Mg2C3 (No. 12), substitutional B on the C site (5-fold site), 1-in-36 replacement | GGA-PBEsol | substitution energy 1.24 eV
InS (Pnnm), I substituting for S, 1 in 16 | r²SCAN+rVV10 | substitution energy 1.25 eV
Pd3S (No. 63), substitutional Ag on the Pd site (9-fold site), 1-in-24 replacement | HSE | substitution energy 0.36 eV
Ca2ZrPbO6 (No. 146), substitutional S on the O site (site 1 of 2), 1-in-24 replacement | SevenNet-0+D3(BJ) (machine-learned potential) | substitution energy 3.11 eV
Zr2Zn3In3 (Pmmm), Hf substituting for Zr, 1 in 8 | DFT-LDA (remark: doubtful: it includes the strain energy of another functional's geometry) | substitution energy 0.48 eV
ordered Cd0.5Zn0.5Se0.75Te0.25 (No. 5), substitutional I on the Te site, 1-in-4 replacement | DFT-LDA (remark: doubtful: it includes the strain energy of another functional's geometry) | substitution energy 0.51 eV
AlB2-type ScB2, substitutional Pb on the Sc site, 1-in-8 replacement | BEEF-vdW | substitution energy 6.08 eV
Ge3Te4 (No. 166), substitutional Pb on the Ge site (site 1 of 2), 1-in-12 replacement | r²SCAN+rVV10+SOC (remark: doubtful: it includes the strain energy of another functional's geometry) | substitution energy -0.13 eV
Hf5Te4 (I4/m), I substituting for Te, 1 in 12 | r²SCAN | substitution energy 1.06 eV
ordered In0.75Al0.25P0.5As0.5 (No. 35), substitutional Sn on the As site, 1-in-8 replacement | optB88-vdW (remark: doubtful: it includes the strain energy of another functional's geometry) | substitution energy 1.69 eV
NiNb2S4Se2, substitutional Te on the S site (next to 3 Nb) in a sheet, 1-in-12 replacement | PET-OMAD-S (machine-learned potential) | substitution energy 0.91 eV
Ba2TaRuO6 (No. 123), substitutional P on the O site (next to 2 Ta), 1-in-24 replacement | GGA-PBEsol | substitution energy 7.85 eV